Computed values

GGA-PBEsol gives Si diffusion along the Σ11 (332)[1-10] symmetric tilt grain boundary in bcc W (remark: the same calculation in r2SCAN missed its lab check) a migration barrier of the pair of substitutional Si and a vacancy on W sites (along [1-10]) of 2.33 eV, a migration barrier of the pair of substitutional Si and a vacancy on W sites (along [11-3]) of 1.93 eV, a migration barrier of the Si interstitial or interstitialcy (along [1-10]) of 3.49 eV and a migration barrier of the Si interstitial or interstitialcy (along [11-3]) of 2.12 eV. r²SCAN gives a cadmium substitutional on gallium (CdGa) in luzonite Ga3AlAs4 (ordered alloy) a distance from the Cd atom to its nearest neighbour, As (charge -1) of 2.59 Å and a displacement of the Cd atom from the lattice site (charge -1) of 0.00 Å. r2SCAN+rVV10 predicts that the reaction AsH3(g) → AsH2* + H* (dissociative adsorption; AsH2 goes to the Al atom and H to the As atom) at two bonded surface atoms (bare Al and bare As) on bare GaAs(110) surface (1.35 nm² surface cell) has a Bader charge of the reacting Al atom at the transition state of 2.06 e and a Bader charge of the reacting H atom at the transition state of -0.32 e. GGA-PBEsol predicts that wurtzite GaN with Li on 8.33% of the cation sites and Zr on 16.7% of the cation sites (stress-free, one quasi-random Ga36Zr8Li4N48 cell, single domain) (remark: not checked against measurements) has a piezoelectric constant e33 of 1.77 C/m², a piezoelectric constant e31 of -0.42 C/m², a piezoelectric constant e15 of -0.30 C/m² and a piezoelectric constant e31,f of a clamped film of -1.18 C/m².